Calculated properties

| compound | symmetry | system | method | remark | result |
|---|---|---|---|---|---|
| ZrPtSi | F-43m | Sb substituting for Si, 1 in 8 | PBEsol | - | calculated largest gap near E<sub>F</sub> 1.298 eV; calculated E<sub>LUMO</sub> − E<sub>HOMO</sub> 0.000 eV |
| Ta<sub>6</sub>CN<sub>2</sub> | P-31m, No. 162 | substitutional O impurity at the N site, substituted fraction x = 1/6 | PBE | - | substitution energy -0.4 eV |
| ordered Bi<sub>2</sub>S<sub>1.5</sub>Te<sub>1.5</sub> | C2/m, No. 12 | sheet, 2-layer slab | PET-OMAD-S+D3(BJ) (machine-learned potential) | - | energy of cleavage 0.6 J m-2 |
| InAl<sub>3</sub>Ga<sub>4</sub>Sb<sub>8</sub> | R3m, No. 160 | - | LDA | - | formation energy referenced to the R3m phases of GaAlSb<sub>2</sub> and GaInSb<sub>2</sub> 1.883 meV atom⁻¹ |
| TiMoGe2 | P-6m2 | (010) surface, 7.6 Å film | r²SCAN | doubtful: it includes the strain energy of another functional's geometry | surface energy 1.7 J m-2 |
| ordered Si<sub>0.625</sub>Ge<sub>0.375</sub> | P-43m, No. 215 | - | r²SCAN | - | aggregate shear-wave velocity V<sub>S</sub> 4.264 km s⁻¹; Debye temperature from elastic wave velocities 507.2 K |
| Al<sub>2</sub>B<sub>2</sub>N<sub>2</sub>AsP | Pmm2, No. 25 | - | MACE-MPA-0+D3(BJ) (machine-learned potential) | doubtful: it relaxed to a cell whose proportions differ from the given one's by over 8% | formation energy referenced to the P-6m2 phases of AlBNAs and AlBNP 0.279 meV atom⁻¹ |
| Al<sub>5</sub>BN<sub>6</sub> | R3, No. 146 | neutral Al vacancy (site 2 of 3), 48-site supercell | BLYP | - | calculated largest gap near E<sub>F</sub> 3.744 eV; calculated E<sub>LUMO</sub> − E<sub>HOMO</sub> 0.628 eV |